r²SCAN ΔSCF on r²SCAN+rVV10 geometries gives a surface Pt atom (bonded to 9 Pt, and to C of the adsorbate; 1.0 Å below the adsorbate-free surface's top heavy atom; one of 2 alike) beside the adsorbed product of the step Pt(MeCp)Me3 → C9H15Pt* + H* (Pt(MeCp)Me3 dissociates at a C-H bond of the ring's methyl) on (2×2) phase of fcc-site O on Pt(111) at 1/4 ML coverage (coverage 0.94 per nm²) (remark: its lab check passed, but had no case like this; the program warned about the relaxation's electronic state; the product may have lower forms) a Pt 4f7/2 core-level binding energy relative to E$_F$ (calibrated against one experimental peak) of 71.22 eV, a Pt 4f7/2 core-level shift with respect to the substrate line of 0.16 eV, an initial-state term of ΔE$_B$(Pt 4f7/2) relative to the substrate line of 0.01 eV and a core-hole screening contribution to the Pt 4f7/2 BE shift relative to the substrate signal of 0.15 eV.